amorphous In-Ga-Zn oxide (In:Ga:Zn = 5:1:3), O atom (bonded to 2 In and 1 Ga; 3.87 Å from the defect) at interstitial H (charge -1; as a hydroxyl; nearest metals Ga at 2.4 Å, Ga at 2.5 Å, In at 2.6 Å, Zn at 3.0 Å and In at 3.1 Å) / HSE06 on r2SCAN geometries (remark: such values missed their lab check; a learned potential made the glass; it may ionize in a larger cell; metals trap two of the electrons, and in HSE06 such forms are almost never as stable as charge +1; includes a lasting rearrangement of the glass) / quadrupole coupling C_Q of ¹⁷O: 4.20 MHz
5-layer stack of WS2 in AbA BcB CaC BcB AbA stacking, sites lettered from the bottom, anions in capitals / r2SCAN+rVV10 (remark: not checked against measurements) / conduction band minimum relative to the vacuum above (at 0.53 of the way from Γ to K): -3.994 eV / share of the conduction band minimum on layer 1 from the bottom: 14 % / share of the conduction band minimum on layer 2 from the bottom: 24 % / share of the conduction band minimum on layer 3 from the bottom: 23 % / share of the conduction band minimum on layer 4 from the bottom: 24 % / share of the conduction band minimum on layer 5 from the bottom: 14 %
β-Ga2O3 [C2/m], vacancy of Ga, charge +1, spin 1, on the Ga site with 4 O at a mean 1.84 Å, about C1 symmetry, nucleus: Ga with 6 O at 1.91 to 2.08 Å, 1.99 Å from the atom with the most spin / r2SCAN on HSE06 geometries (remark: a lower, rearranged state exists; the state is in doubt; the isotropic part lacks core polarization; in a test radical the isotropic part was over 25% off the all-electron value) / isotropic ⁶⁹Ga hyperfine coupling a: -41.5 MHz / axial ⁶⁹Ga hyperfine coupling b (A∥ = a + 2b): -0.47 MHz
reaction of adsorbed SiBr with adsorbed H to give adsorbed HBr and adsorbed Si on the Si-terminated (10-12) surface of TaSi2 / harmonic transition-state theory on RPBE//rev-vdW-DF2 (remark: the surface itself rearranges; an earlier saddle may be higher) / log10 of the forward rate constant in s⁻¹ (200 °C, per site at unit coverages): -4.8 / log10 of the forward rate constant in s⁻¹ (300 °C, per site at unit coverages): -1.7 / log10 of the forward rate constant in s⁻¹ (400 °C, per site at unit coverages): 0.5 / log10 of the backward rate constant in s⁻¹ (300 °C, per site at unit coverages): 7.9
Cl atom loss on electron ionization of gaseous C2HCl3 leaving a rearranged CCl2CH⁺ cation and 2 free electrons, parent molecule: trichloroethylene / ωB97M-V//ωB97X-D3(BJ) / thermochemical threshold energy at 0 K: 12.39 eV
wurtzite Al0.75Sc0.25N doped with Si (6.25% of cation sites), charge-compensated by cation vacancies (2.08% of cation sites), stress-free, one quasi-random Al32Sc12Si3N48 cell / r2SCAN+rVV10 (remark: this method missed its lab check) / electromechanical coupling kt²: 16.0 %
Si(100)-(2×1), with one H on each dimer atom, carrying the product of Mo(CO)6 → Mo(CO)5* + CO, H2 adsorbed, 1.18 nm² cell / ωB97M-V//r2SCAN+rVV10 (remark: not checked against measurements) / molecular adsorption energy (negative if bound): -0.10 eV
the gas-phase dissociative ionization e⁻ + SnCl(OMe) → Sn(OMe) + Cl⁺ + 2 e⁻ / CCSD(T)//ωB97X-D3(BJ) (remark: not checked against measurements) / thermochemical threshold energy at 0 K: 17.06 eV
amorphous ZrO2 sandwiched between TiN(001) electrodes, O atom (bonded to 1 Ti at 2.07 Å and 3 Zr at 2.11 to 2.16 Å; 2.0 Å into the amorphous ZrO2 from the electrode's outer plane) in a stack / DFT-r2SCAN (remark: one small model of the interface; the stack has a lower, rebuilt form) / Bader charge of O (ground state): -1.36 e / gain of electrons on the atom with a core hole (in the bands within about 1 eV of the Fermi level): -0.01
NH2 adsorbed on Ru(0001) precovered with 1.3 chd per nm², 1.59 nm² cell, chd: 1,3-cyclohexadiene / RPBE//rev-vdW-DF2 (remark: the same calculation in rev-vdW-DF2 missed its lab check on clean surfaces; the search may have missed a lower arrangement of the layer; the clean surface's cell may differ in width) / change in adsorption energy from the clean surface (positive if weaker): 0.13 eV
the reaction Rh(C2H4)(CO)2* → Rh(CO)2* + C2H4* on Al/Rh-terminated RhAl(110) / harmonic transition-state theory on r2SCAN+rVV10//rev-vdW-DF2 (remark: the same calculation in rev-vdW-DF2 missed its lab check on barriers) / log10 of the forward rate constant in s⁻¹ (200 °C): 7.3 / log10 of the forward rate constant in s⁻¹ (300 °C): 8.5 / log10 of the forward rate constant in s⁻¹ (400 °C): 9.4 / log10 of the backward rate constant in s⁻¹ (300 °C, per site at unit coverages): 6.2
surface reaction AlCl2F* → AlCl2* + F* on the Al-terminated γ-TiAl(110) surface / optB88-vdW//rev-vdW-DF2 (remark: the same calculation in rev-vdW-DF2 missed its lab check) / activation barrier from the adsorbed reactant: 0.60 eV / energy of the transition state relative to the gas-phase reactant: -1.52 eV